Calculated properties

PBEsol predicts that a H_i^{×} center in Ba6AgN (R-3) (calculated in a cell of 32 atoms) has a density of states within about 0.4 eV of the Fermi energy of 1.100 states/eV per atom. BLYP predicts that a Vac_Rh^{×} center in Fe4Rh4Ni5 (P-1) (calculated in a cell of 26 atoms) has a density of states within about 0.4 eV of the Fermi energy of 1.107 states/eV per atom, a spin polarisation of the electronic states near the Fermi level of -23.57 %, a cell spin magnetic moment of 32.22 Bohr magnetons and a max. atomic spin moment ms of 2.892 Bohr magnetons. HSE12s gives an Ag_Pt center in 1T-PtSe2 (P-3m1) (1-in-9 replacement) a density of states within about 0.4 eV of the Fermi energy of 0.144 states/eV per atom. vdW-DF2 predicts that a S_Mo^{×} center in WTiMo2S8 (Imm2) (calculated in a cell of 24 atoms) has a density of states within about 0.4 eV of the Fermi energy of 0.417 states/eV per atom. r²SCAN predicts that Ge substituting for Ga in Mg9InGa2 (P4/mmm) (1 in 8) has a density of states within about 0.4 eV of the Fermi energy of 0.372 states/eV per atom. PBEsol gives Y4Bi3 (I-43d) a density of states within about 0.4 eV of the Fermi energy of 0.929 states/eV per atom. HISS gives a neutral Ti-on-Mg antisite (site 2 of 3) in Mg3TiRh4 (P4/mmm) (32-atom cell) a density of states within about 0.4 eV of the Fermi energy of 0.264 states/eV per atom. AM05 gives a Sn_Al center (next to 4 Co and 4 Ni) in CoNi3Al4 (Pmmm) (1-in-16 replacement) a density of states within about 0.4 eV of the Fermi energy of 0.527 states/eV per atom, a spin polarisation of the electronic states near the Fermi level of -0.20 %, a cell spin magnetic moment of 0.244 Bohr magnetons and a max. atomic spin moment ms of 0.058 Bohr magnetons. r²SCAN predicts that Si substituting for C (next to 4 Ta and 2 W) in Ta2W3TiC6 (P4mm) (1 in 24) has a density of states within about 0.4 eV of the Fermi energy of 0.366 states/eV per atom. r²SCAN gives Zr8C3N5 (Cm) a density of states within about 0.4 eV of the Fermi energy of 0.250 states/eV per atom. r²SCAN+rVV10 gives a Fe_Pd center (site 1 of 2) in Pd3Au12In (P4/mmm) (1-in-6 replacement) a density of states within about 0.4 eV of the Fermi energy of 0.367 states/eV per atom, a spin polarisation of the electronic states near the Fermi level of -17.66 %, a cell spin magnetic moment of 3.467 Bohr magnetons and a max. atomic spin moment ms of 3.448 Bohr magnetons. PBEsol gives a neutral Ti-on-Te antisite in TiPd9Te2 (P4/mmm) (24-atom cell) a density of states within about 0.4 eV of the Fermi energy of 0.674 states/eV per atom. HSE06 predicts that RuCuAl2 (Fm-3m) has a density of states within about 0.4 eV of the Fermi energy of 0.331 states/eV per atom. TM predicts that In substituting for Sb in Cu3SbSe4 (I-42m) (1 in 4) has a density of states within about 0.4 eV of the Fermi energy of 0.419 states/eV per atom. rVV10 gives a Vac_Se^{×} center (site 5 of 5) in Zr2Pt3S5Se5 (P3m1) (calculated in a cell of 45 atoms) a density of states within about 0.4 eV of the Fermi energy of 0.254 states/eV per atom. r²SCAN+SOC predicts that an Au_Cu^{×} center in CaAu10Cu2 (P-1) (calculated in a cell of 26 atoms) has a density of states within about 0.4 eV of the Fermi energy of 0.271 states/eV per atom. r²SCAN+D3(BJ)-ATM predicts that a neutral Hf-on-V antisite (site 2 of 2) in HfV6Ga6 (Immm) (26-atom cell) has a density of states within about 0.4 eV of the Fermi energy of 0.766 states/eV per atom. r²SCAN predicts that a Cu_Rh center in V4Rh4Co (I4/mmm) (1-in-12 replacement) has a density of states within about 0.4 eV of the Fermi energy of 1.037 states/eV per atom. PBEsol predicts that Cr3Si-type Nb3Al has a density of states within about 0.4 eV of the Fermi energy of 1.264 states/eV per atom. PBEsol gives a Li_Pd center (site 4 of 4) in Zr2Pd9Zn (P4/mmm) (1-in-36 replacement) a density of states within about 0.4 eV of the Fermi energy of 0.463 states/eV per atom. OFR2 gives Y3Zn2Ga (C2/m) a density of states within about 0.4 eV of the Fermi energy of 0.726 states/eV per atom. PBEsol predicts that Ca4PdAu3Al4Ge4 (R3m) has a density of states within about 0.4 eV of the Fermi energy of 0.282 states/eV per atom. vdW-DF2 predicts that Bi substituting for Te (site 1 of 4) in TiMoTe4 (P-3m1) (1 in 24) has a density of states within about 0.4 eV of the Fermi energy of 0.451 states/eV per atom. rev-vdW-DF2 predicts that a Ca_Cu center in Cu3Au-type PtCu3 (1-in-24 replacement) has a density of states within about 0.4 eV of the Fermi energy of 0.377 states/eV per atom.